Relaxed structures from a DFT study of interstitial O near the interface of amorphous Al2O3 on amorphous InGaZnO4

They can include metastable forms and reference structures, such as a clean host or a free molecule. Learned potentials proposed many of the starting structures, and made any amorphous part.

A periodic cell (Al104Ga40In40O317Zn40), relaxed in HSE06:
541
Lattice="11 11 0 -11 11 0 0 0 25.6374" pbc="T T T"
O -3.422 9.454 0.21
O 0.24 9.908 0.212
O 0.29 20.91 0.207
Ga -2.713 3.748 0.29
Ga -2.663 14.741 0.297
In 2.53 3.886 0.455
In 2.587 14.957 0.493
O -5.299 7.194 0.638
O 5.667 7.096 0.655
Zn -4.088 11.21 0.657
Zn 6.994 11.305 0.663
Zn -7.455 11.531 0.668
Zn 3.553 11.551 0.659
In -1.588 20.091 1.015
Ga -5.313 5.312 1.064
O -2.049 5.319 1.074
In -0.084 6.116 1.141
In -7.418 7.521 1.062
In 3.438 7.456 1.095
O 1.319 7.721 1.128
In -1.602 9.058 1.052
Ga -5.38 16.089 1.107
O -1.987 16.3 1.09
In -0.033 17.135 1.144
O 1.403 18.707 1.109
O 3.79 5.357 1.223
O -5.236 14.127 1.161
O 5.835 14.233 1.163
O 3.837 16.401 1.288
O 6.591 7.907 1.473
O -1.949 2.675 1.61
Zn -0.043 2.879 1.621
O -7.662 9.801 1.583
O 3.313 9.815 1.571
O -7.967 13.185 1.646
O 3.055 13.21 1.635
O -1.918 13.652 1.606
Zn -0.006 13.874 1.623
O 0.354 0.953 1.703
O 0.388 11.933 1.726
Zn -9.542 9.638 1.813
Zn 1.436 9.704 1.809
O 0.886 4.465 2.184
O 0.928 15.463 2.179
O -5.202 11.248 2.322
O 5.83 11.293 2.298
O -1.358 7.516 2.524
O -2.205 10.546 2.484
O 8.778 10.553 2.468
O -1.315 18.546 2.479
Ga -5.213 13.059 2.594
Ga 5.79 13.113 2.554
O -4.676 16.447 2.839
O -4.629 5.569 2.858
Zn -2.577 5.792 2.935
Zn -2.557 16.821 2.913
O 4.217 7.665 3.033
O -6.71 7.696 3.077
Ga -0.645 11.281 3.088
Ga 10.346 11.28 3.07
In 4.239 9.862 3.439
Ga -8.175 13.005 3.444
Ga 2.832 13.017 3.433
Zn -2.166 2.854 3.521
O 0.398 9.712 3.488
In -6.737 9.866 3.47
Zn -2.161 13.844 3.51
O 0.406 20.728 3.478
O 1.071 6.699 3.716
O 1.067 17.707 3.7
O -3.839 13.019 3.812
O 7.139 13.061 3.811
Ga -0.25 7.957 3.943
O -6.414 13.634 3.9
O 4.587 13.663 3.874
Ga -0.248 18.974 3.922
Ga 1.323 4.853 3.97
Zn 4.988 15.672 3.972
Ga 1.347 15.864 3.965
In 6.036 7.339 4.08
In -3.62 10.883 4.142
In 7.338 10.905 4.1
O -8.106 11.331 4.132
O 2.89 11.341 4.118
Zn -6.021 15.658 4.055
O -1.703 15.531 4.248
O -1.711 4.546 4.261
Zn 2.884 7.083 4.323
In -4.996 7.322 4.3
Zn 2.882 18.105 4.27
O 1.611 2.985 4.363
O -4.985 9.377 4.424
O 5.98 9.38 4.402
O 1.628 13.999 4.365
O -0.907 1.441 4.471
O -0.895 12.442 4.486
O 3.184 5.146 4.583
O 3.205 16.17 4.566
O -3.116 17.872 4.881
O -3.119 6.903 5.021
Zn -9.405 10.169 5.038
Zn 1.602 10.165 5.029
O -8.046 8.818 5.134
O 2.974 8.825 5.116
O -2.255 10.066 5.518
O 8.708 10.064 5.465
Ga -5.325 13.37 5.528
Ga 5.697 13.407 5.495
O -4.834 15.162 5.548
O 6.159 15.211 5.524
Zn 0.112 2.941 5.682
O -0.381 8.104 5.736
Zn 0.117 13.963 5.675
O -0.409 19.114 5.712
O 0.832 4.895 5.892
O -4.448 11.849 5.943
O 6.572 11.881 5.928
O 0.848 15.917 5.888
In -2.78 15.995 5.922
In -2.765 5.008 5.955
O 5.091 6.824 6.007
O -5.965 6.839 6.131
In 2.757 4.029 6.399
In 2.781 15.04 6.379
In -1.224 11.531 6.498
In 9.74 11.521 6.461
In -2.409 19.208 6.476
In -2.346 8.225 6.58
O -6.886 13.315 6.603
O 4.134 13.326 6.582
Zn 0.275 6.54 6.722
O -10.206 10.731 6.727
O 0.829 10.734 6.724
Zn 0.251 17.557 6.698
In -7.147 8.301 6.941
In 3.964 8.304 6.875
O -1.283 2.577 7.03
O -1.267 13.589 7.041
Zn -8.276 11.933 7.14
Zn 2.737 11.943 7.104
O 1.474 2.523 7.201
O 1.489 13.541 7.19
O -6.865 10.396 7.309
O 4.167 10.399 7.271
Zn -5.375 16.406 7.343
O -1.658 17.326 7.317
Zn -5.377 5.396 7.384
O -1.614 6.303 7.372
O 1.738 7.686 7.588
O 1.702 18.706 7.619
In -4.626 10.812 7.685
In 6.371 10.818 7.651
O -3.579 4.429 7.781
O -3.942 8.81 7.819
O 7.029 8.797 7.753
O -3.567 15.432 7.77
Ga 0.833 9.296 7.909
Ga 0.808 20.323 7.944
O 3.993 4.504 7.994
O 3.983 15.494 8.008
O 8.433 11.407 8.137
O -2.559 11.42 8.16
In 8.081 13.547 8.494
In -2.909 13.563 8.509
O -0.855 9.058 8.647
Ga -6.583 13.722 8.559
Ga 4.413 13.716 8.557
O -4.915 12.891 8.65
O 6.081 12.883 8.656
O -0.866 20.082 8.695
In 0.238 3.013 8.832
In 0.245 14.021 8.819
Zn -2.454 5.507 9.012
O -6.81 8.329 9.033
O 4.213 8.317 8.976
Zn -2.457 16.527 8.987
O -7.666 12.176 9.138
O 3.341 12.159 9.101
O 5.921 6.116 9.244
Ga -7.117 10.225 9.202
Ga 3.891 10.211 9.159
O -5.086 6.11 9.279
O 1.992 9.765 9.338
O -9.027 9.78 9.365
Zn 2.276 7.582 9.531
O -0.03 1.103 9.597
O -1.579 3.778 9.624
In 6.306 8.14 9.62
O -0.023 12.096 9.559
O -1.56 14.808 9.628
Zn 2.244 18.592 9.582
In -4.709 8.135 9.65
O -5.301 10.384 9.79
O 5.707 10.363 9.762
O 1.683 3.909 9.996
In -1.623 10.93 9.996
In 9.376 10.902 9.964
O 1.66 14.906 10.024
Ga -1.008 7.906 10.144
Zn 1.684 11.506 10.139
O -2.666 7.052 10.227
Zn -9.328 11.512 10.186
O -2.679 18.065 10.217
Ga -1.016 18.912 10.176
Ga 4.712 5.304 10.351
O 0.499 6.933 10.385
O -6.473 14.446 10.364
O 4.509 14.437 10.373
Ga 4.695 16.295 10.372
O 0.48 17.926 10.41
Zn 6.141 12.213 10.549
Zn -4.856 12.244 10.555
O -2.904 12.51 10.589
O 8.092 12.467 10.587
O 3.232 6.443 10.749
O 3.217 17.434 10.771
Ga 2.876 3.034 11.176
Ga 2.861 14.032 11.194
O -1.251 9.37 11.312
O -1.26 20.378 11.336
In 1.226 5.354 11.586
In 1.186 16.329 11.619
In -1.825 2.825 11.718
O -8.814 12.444 11.747
O 2.182 12.421 11.716
In -1.806 13.852 11.739
O -7.621 9.376 11.869
O 3.388 9.362 11.861
O -5.556 5.935 12.03
O 5.451 5.938 12.012
Zn -3.455 6.265 11.972
Ga -6.78 7.523 11.99
Ga 4.234 7.526 11.982
O -5.111 8.488 11.955
O 5.9 8.492 11.96
Zn -3.457 17.275 11.972
O -0.07 3.723 12.173
O -5.737 12.221 12.24
O 5.277 12.208 12.243
O -0.058 14.698 12.272
O -2.873 4.511 12.405
Zn -6.004 10.336 12.421
Zn 4.993 10.328 12.434
O -2.883 15.524 12.404
O 2.854 4.282 12.493
O 2.842 15.27 12.52
O -0.844 1.147 12.842
O -0.869 12.09 12.792
Ga 0.979 1.308 13.118
Ga -1.204 8.928 13.112
Ga 0.953 12.271 13.066
Ga -1.208 19.93 13.129
O -2.704 7.751 13.212
O -2.701 18.748 13.222
Ga 2.287 9.105 13.341
Zn 4.358 4.914 13.439
O 0.548 8.262 13.43
Ga -8.712 9.127 13.358
Zn 4.359 15.9 13.443
O 0.549 19.288 13.449
O 3.281 7.347 13.519
O 3.27 18.363 13.527
O 0.618 5.594 13.661
Ga -5.059 13.044 13.698
Ga 5.951 13.035 13.701
O 0.593 16.619 13.659
Ga -4.314 8.433 13.767
Ga 6.69 8.435 13.773
O -3.209 13.188 13.787
O 7.802 13.194 13.81
Al 0.005 3.996 13.922
O 1.538 10.747 13.92
O -9.456 10.774 13.951
O -5.124 14.846 14.022
O 5.88 14.837 14.019
Al -3.238 4.063 14.071
O -4.752 10.183 14.078
O 6.251 10.184 14.088
Al 0.061 15 14.062
Al -3.241 15.062 14.068
O 1.021 13.541 14.342
O 1.029 2.639 14.355
O -1.504 9.929 14.603
O 9.484 9.93 14.614
Al 0.66 6.968 14.664
Al 0.654 17.985 14.67
O -1.52 3.874 14.846
In -1.691 12.061 14.79
In 9.308 12.057 14.814
O -1.554 14.824 14.853
O -3.53 5.579 15.046
O -7.889 9.233 15.127
O 3.116 9.227 15.112
O -3.523 16.579 15.052
O -5.252 7.608 15.226
O 5.751 7.608 15.232
Al -7.349 7.507 15.338
Al 3.661 7.509 15.336
O 4.146 5.701 15.362
O 5.327 12.449 15.382
O -5.68 12.452 15.378
O 4.136 16.698 15.357
O -0.79 7.228 15.611
O -0.793 18.237 15.626
Al -9.043 10.444 15.693
Al 1.955 10.437 15.66
Al -4.812 10.932 15.676
Al 6.192 10.93 15.686
Al -5.165 5.689 15.837
O 1.991 6.769 15.755
Al -5.156 16.683 15.84
O 1.984 17.772 15.76
O 3.082 3.415 15.867
O 3.082 14.404 15.854
Al 1.402 2.549 16.12
Al 2.492 5.064 16.135
Al -2.353 6.484 16.061
Al -1.157 8.965 16.063
Al 1.41 13.526 16.093
O 0.677 15.267 16.122
Al 2.461 16.048 16.102
Al -2.355 17.488 16.073
Al -1.168 19.972 16.078
O -3.173 11.317 16.222
O 7.83 11.305 16.237
O -8.758 12.019 16.321
O 2.245 11.999 16.319
O -0.466 1.889 16.423
O 0.709 4.279 16.374
O -2.8 8.241 16.369
O 8.193 8.24 16.383
O 0.479 9.658 16.377
Al -6.396 13.759 16.427
Al 4.606 13.759 16.422
O 0.465 20.67 16.391
O -0.469 12.875 16.45
Al -1.149 3.586 16.678
Al -1.172 14.572 16.673
O -5.463 9.752 16.799
O 5.542 9.753 16.811
O -5.239 15.094 16.785
O 5.755 15.099 16.784
Al -4.479 8.218 16.933
Al 6.513 8.214 16.944
O -2.073 5.141 17.205
O 8.081 13.803 17.229
O -2.069 16.139 17.213
O -7.038 7.668 17.297
O 3.979 7.678 17.305
O -2.915 13.807 17.257
O -4.343 6.394 17.366
O -4.344 17.387 17.377
Al -3.706 4.312 17.624
Al -3.712 15.316 17.641
O -8.275 10.168 17.691
O 2.74 10.166 17.704
Al -6.81 9.315 17.843
Al -3.09 12.149 17.778
Al 7.91 12.156 17.783
O 2.599 5.237 17.898
Al 4.204 9.32 17.865
O -6.699 12.929 17.937
O 4.3 12.928 17.934
O 2.525 16.214 17.871
O 1.537 2.553 18.11
Al 0.994 9.579 18.087
O 1.538 13.574 18.072
Al 0.978 20.583 18.102
Al -8.365 12.058 18.159
Al 2.638 12.052 18.151
Al 2.731 17.881 18.334
Al 2.762 6.899 18.361
O -0.708 3.495 18.525
Al 1.131 4.333 18.508
O -0.677 14.508 18.51
O 1.389 7.952 18.576
O -0.802 9.088 18.557
Al 1.147 15.307 18.63
O 1.37 18.947 18.57
O -0.815 20.091 18.57
Al -0.104 1.801 18.709
O -4.26 8.495 18.713
O 6.733 8.493 18.728
O -4.505 11.54 18.651
O 6.495 11.541 18.656
Al -0.104 12.788 18.664
O 0.879 11.198 18.843
O -1.662 11.807 18.752
O 9.335 11.814 18.759
O 0.102 5.758 18.853
O -10.134 11.198 18.857
O 0.113 16.746 18.899
Al -3.793 6.782 19.145
Al -1.539 5.048 19.214
Al -1.544 16.047 19.221
Al -3.799 17.782 19.16
O -3.539 4.741 19.331
O -2.059 6.834 19.344
Al -0.3 7.435 19.276
O -3.542 15.747 19.35
O -2.061 17.831 19.334
Al -0.31 18.435 19.282
Al -5.878 12.512 19.477
Al 5.122 12.515 19.473
O -6.447 9.351 19.625
O 4.56 9.355 19.652
Al -1.504 10.297 19.651
Al 9.486 10.304 19.661
Al -4.613 9.969 19.787
Al 6.386 9.974 19.797
O -7.653 11.879 19.89
O 3.339 11.892 19.895
O 3.462 17.745 19.942
O 3.471 6.777 19.977
O 1.853 4.278 20.307
O -5.049 6.391 20.348
O 1.871 15.245 20.341
O 5.959 6.402 20.381
O 0.446 1.904 20.486
O -2.995 10.17 20.497
O 7.995 10.174 20.51
O 0.457 12.905 20.46
O -5.023 13.815 20.466
O 5.982 13.807 20.453
Al -6.151 7.767 20.729
Al -10.025 11.189 20.736
Al 0.994 11.188 20.726
Al 4.854 7.778 20.774
O -8.934 9.746 20.842
Al -4.852 15.639 20.821
Al 6.151 15.626 20.782
O -1.224 4.71 20.941
O 2.097 9.75 20.877
Al -7.247 10.459 20.94
O -5.42 11.356 20.878
O 5.567 11.362 20.881
Al 2.94 5.479 21.04
O 0.127 7.467 20.999
Al 3.777 10.489 20.959
O -1.244 15.71 20.954
Al 2.945 16.478 21.046
O 0.102 18.471 21.006
O -0.541 10.363 21.08
O -0.559 21.37 21.093
Al 1.313 3.033 21.442
O -4.797 8.791 21.444
O 6.202 8.797 21.49
Al 1.303 14.003 21.475
O 4.37 4.59 21.647
O 4.369 15.576 21.629
Al 0.071 5.774 21.802
Al 1.687 8.157 21.786
Al -4.405 12.666 21.808
Al 6.589 12.67 21.821
Al 0.05 16.781 21.813
Al 1.661 19.165 21.765
O -7.38 8.245 21.996
O 3.644 8.222 22.068
Al -3.402 9.618 22.12
Al 7.602 9.631 22.142
O 1.825 17.282 22.147
O 1.835 6.279 22.16
O 8.258 13.349 22.237
O -2.753 13.361 22.247
O -3.813 4.859 22.293
Al -2.131 4.201 22.378
Al -2.146 15.22 22.405
O -3.833 15.882 22.358
O -9.985 11.435 22.543
O 1.011 11.453 22.539
O 2.691 13.448 22.5
O -8.307 13.459 22.476
O 0.46 3.989 22.626
O 0.444 14.984 22.634
O -7.132 10.931 22.743
O 3.889 10.926 22.779
Al -0.388 10.232 22.864
Al -6.859 14.368 22.909
Al 4.136 14.375 22.909
Al -0.386 21.228 22.874
O -1.94 9.07 22.973
O -3.998 11.106 22.996
O 6.986 11.119 23
O -1.932 20.06 22.97
O -1.204 5.935 23.081
O -5.399 13.382 23.12
O 5.61 13.425 23.121
O -1.233 16.939 23.09
O 0.762 8.844 23.274
Al 2.478 11.844 23.309
Al -8.523 11.861 23.292
O 0.77 19.842 23.266
O -5.97 6.443 23.596
Al -6.85 7.909 23.62
Al -4.424 5.755 23.698
O 5.014 6.417 23.747
Al -1.721 7.457 23.741
Al 4.175 7.909 23.701
Al -5.644 10.819 23.704
Al 5.37 10.816 23.766
Al 8.702 12.726 23.849
Al -4.414 16.78 23.798
Al -1.726 18.464 23.772
Al -2.316 12.711 23.851
O -1.684 3.546 24.184
O -3.418 7.157 24.17
O -5.627 9.119 24.22
O -1.014 11.528 24.156
O 10.008 11.55 24.163
O -1.69 14.539 24.198
Al 0.091 3.944 24.308
Al 0.101 14.917 24.323
O -3.411 18.186 24.29
O 5.387 9.123 24.353
O -6.947 14.438 24.677
O 4.049 14.485 24.674
O 2.816 8.044 24.795
O 2.841 19.052 24.756
Al 1.014 8.392 25.007
O 2.134 11.53 24.965
O -8.848 11.565 24.955
Al -5.297 13.585 25.001
Al 5.706 13.662 25.006
Al 1.054 19.389 24.998
O -4.318 4.618 25.092
O 0.983 5.14 25.215
O -0.755 7.656 25.217
Al -4.441 8.209 25.173
O -5.806 11.773 25.204
O 5.199 11.836 25.218
O -3.503 12.939 25.171
O 7.505 12.995 25.156
O -4.299 15.584 25.158
O 1.003 16.114 25.216
O -0.712 18.655 25.216
O 0.586 2.589 25.331
Al 6.685 8.35 25.322
O 0.552 13.555 25.333
Al 0.438 0.746 25.474
Al 0.42 11.736 25.477
O 7.779 9.708 25.577
